According to rVV10, a sheet of monoclinic NiC4N2H8O4 [C2/m] (2-layer-thick film) has an EA of 3.91 eV.

According to DFT-PBEsol, the Re_W defect in rhombohedral TiW3 [R-3m] (1 of 24 replaced) has a density of states N(E) averaged over approximately EF ± 0.4 eV of 0.782 states/eV per atom.